Simulation summary

magnesium fluoride (space group P4$_2$/mnm, tetragonal), tetragonal rutile crystal structure by r²SCAN -> lattice constant a 4.610 Å, lattice constant c 3.035 Å; vs measured: a = 4.621, c = 3.05 Å (sellaite, rutile type, 291 K, X-ray diffraction)
wurtzite GaN with Fe on 16.7% of the cation sites, stress-free, one quasi-random Ga40Fe8N48 cell by PBEsol (remark: not checked against measurements; an electronic state is unsure) -> lattice constant a 3.188 Å, lattice constant c 5.187 Å
Zn/Si co-substituted AlN in the layered hexagonal phase, kept flat, with cation-site fractions of 16.7% and 16.7%, respectively, lattice-matched in plane to wurtzite (0001), biaxially strained by -2%, one SQS supercell (Al$_{32}$Zn$_8$Si$_8$N$_{48}$) by PBEsol (remark: not checked against measurements) -> lattice constant a 3.043 Å, lattice constant c 4.883 Å
Li/Ta co-substituted AlN in the layered hexagonal phase, kept flat, with cation-site fractions of 16.7% and 16.7%, respectively, fully relaxed, single Al$_{32}$Li$_8$Ta$_8$N$_{48}$ SQS by PBEsol (remark: not checked against measurements) -> lattice constant a 3.372 Å, lattice constant c 4.246 Å
Ruddlesden-Popper Sr$_5$Ti$_4$O$_{13}$ with 2 La_Sr + 2 Na_Sr in a supercell of 2 formula units, lowest-energy arrangement found, stress-free, in P1, axes from the undistorted RP structure with a ≤ b by LDA (remark: not checked against measurements) -> lattice constant a 3.823 Å, lattice constant b 3.827 Å, lattice constant c 35.592 Å, volume per formula unit 260.38 Å³, mean bond angle at the anions that join octahedra 166.6 degrees, largest deviation of a cell angle from 90° 0.1 degrees
lithium-doped Hf$_{0.5}$Zr$_{0.5}$O$_2$ in the polar Pca2_1 phase, Li on 6.25% of cation sites with compensating V_O on 4.69% of O sites, fully relaxed, single Hf$_{15}$Zr$_{15}$Li$_2$O$_{61}$ SQS by HSE06 (remark: not checked against measurements; the polar phase is strongly distorted) -> lattice constant a 5.217 Å, lattice constant b 5.056 Å, lattice constant c 5.098 Å
zirconium-doped, cation-deficient AlN, hexagonal BN-like polymorph with planarity enforced, 6.25% dopant and 2.08% compensating vacancies on cation sites, lattice-matched in plane to wurtzite (0001), biaxially strained by -1%, one SQS supercell (Al$_{44}$Zr$_3$N$_{48}$) by LDA (remark: not checked against measurements) -> lattice constant a 3.102 Å, lattice constant c 4.441 Å
scandium trialuminide (space group Pm-3m, cubic), L1₂ structure, under 8 GPa hydrostatic pressure by PBEsol -> lattice constant a 3.973 Å; vs measured: Al3Sc (Cu3Au type, Pm-3m) at ambient pressure: a = 4.1 Å
Zn-Hf co-doped wurtzite GaN with 8.33% Zn and 8.33% Hf on the cation sites, (0001) film, biaxial strain ε = +2%, one quasi-random cation arrangement in a Ga$_{40}$Zn$_4$Hf$_4$N$_{48}$ cell by r²SCAN+rVV10 (remark: not checked against measurements) -> lattice constant a 3.284 Å, lattice constant c 5.124 Å
polar orthorhombic (Pca21) ZrO2 with Sr on 6.25% of the cation sites and Nb on 12.5% of the cation sites, stress-free, one quasi-random Zr26Nb4Sr2O64 cell by r²SCAN+rVV10 (remark: not checked against measurements) -> lattice constant a 5.284 Å, lattice constant b 5.071 Å, lattice constant c 5.122 Å
zinc blende AlN co-doped with 8.33% Li and 8.33% Ta on the cation sites, fully relaxed, single Al$_{40}$Li$_4$Ta$_4$N$_{48}$ SQS by LDA (remark: not checked against measurements) -> lattice constant a 4.391 Å
Mg/Ti co-substituted AlN in the layered hexagonal phase, kept flat, with cation-site fractions of 8.33% and 8.33%, respectively, lattice-matched in plane to wurtzite (0001), biaxially strained by +3%, one SQS supercell (Al$_{40}$Mg$_4$Ti$_4$N$_{48}$) by r²SCAN (remark: not checked against measurements) -> lattice constant a 3.245 Å, lattice constant c 4.276 Å
rutile-type TiO$_2$ with 1 Ce substituted for Ti per 16 formula units, stress-free, space group Cm, the ideal rutile cell's axes a ≤ b by r²SCAN+rVV10 (remark: not checked against measurements; the rutile cell can't hold a distortion that may lower it) -> lattice constant a 4.613 Å, lattice constant b 4.614 Å, lattice constant c 2.999 Å, volume per formula unit 31.91 Å³, largest deviation of a cell angle from 90° 0.6 degrees
halite-structured GaN with a cation-site Ca occupancy of 18.8% and compensating nitrogen vacancies making up 6.25% of the N sublattice, fully relaxed, single Ga$_{39}$Ca$_9$N$_{45}$ SQS by r²SCAN+rVV10 (remark: not checked against measurements) -> lattice constant a 4.425 Å
RP-phase Sr$_4$Ti$_3$O$_{10}$ with 2 Ca_Sr per 2 f.u., lowest arrangement found, stress-free, space group Pc, the ideal Ruddlesden-Popper cell's axes a ≤ b by LDA (remark: not checked against measurements; the Ruddlesden-Popper cell can't hold tilts that may lower it) -> lattice constant a 3.851 Å, lattice constant b 3.851 Å, lattice constant c 27.264 Å, volume per formula unit 202.11 Å³, mean bond angle at the anions that join octahedra 169.3 degrees, largest deviation of a cell angle from 90° 0.4 degrees
zinc blende AlN co-doped with 4.17% Li and 8.33% Si on the cation sites, fully relaxed, single Al$_{42}$Si$_4$Li$_2$N$_{48}$ SQS by r²SCAN+rVV10 (remark: not checked against measurements) -> lattice constant a 4.354 Å
Li/Si co-substituted AlN in the layered hexagonal phase, kept flat, with cation-site fractions of 8.33% and 16.7%, respectively, fully relaxed, single Al$_{36}$Si$_8$Li$_4$N$_{48}$ SQS by PBEsol (remark: not checked against measurements) -> lattice constant a 3.288 Å, lattice constant c 4.093 Å
Zn/Hf co-substituted AlN in the layered hexagonal phase, kept flat, with cation-site fractions of 8.33% and 8.33%, respectively, lattice-matched in plane to wurtzite (0001), biaxially strained by -3%, one SQS supercell (Al$_{40}$Zn$_4$Hf$_4$N$_{48}$) by r²SCAN+rVV10 (remark: not checked against measurements) -> lattice constant a 3.067 Å, lattice constant c 4.772 Å
wurtzite GaN with Sr on 25% of the cation sites and Si on 25% of the cation sites, stress-free, one quasi-random Ga24Sr12Si12N48 cell by HSE06 (remark: not checked against measurements) -> lattice constant a 3.348 Å, lattice constant c 5.278 Å
zinc and germanium co-doped GaN, rocksalt phase, at 12.5% and 12.5% of the cation sites, respectively, fully relaxed, single Ga$_{36}$Zn$_6$Ge$_6$N$_{48}$ SQS by r²SCAN (remark: not checked against measurements) -> lattice constant a 4.228 Å
polar orthorhombic (Pca21) HfO2 with Be on 3.12% of the cation sites and compensating vacancies on 1.56% of the O sites, (111) film at -2% biaxial strain, one quasi-random Hf31BeO63 cell by r²SCAN (remark: not checked against measurements) -> lattice constant a 5.204 Å, lattice constant b 5.006 Å, lattice constant c 5.007 Å
ZrO$_2$:(La,Mo) in the polar Pca2₁ phase, on 12.5% and 6.25% of cation sites respectively, fully relaxed, single Zr$_{26}$La$_4$Mo$_2$O$_{64}$ SQS by r²SCAN+rVV10 (remark: not checked against measurements) -> lattice constant a 5.355 Å, lattice constant b 5.145 Å, lattice constant c 5.158 Å
Ca/Si co-substituted AlN in the layered hexagonal phase, kept flat, with cation-site fractions of 16.7% and 16.7%, respectively, lattice-matched in plane to wurtzite (0001), biaxially strained by -1%, one SQS supercell (Al$_{32}$Ca$_8$Si$_8$N$_{48}$) by r²SCAN+rVV10 (remark: not checked against measurements) -> lattice constant a 3.149 Å, lattice constant c 5.009 Å
Mg-Mo co-doped wurtzite GaN with 37.5% Mg and 12.5% Mo on the cation sites, fully relaxed, single Ga$_{24}$Mg$_{18}$Mo$_6$N$_{48}$ SQS by HSE06 (remark: not checked against measurements) -> lattice constant a 3.300 Å, lattice constant c 5.215 Å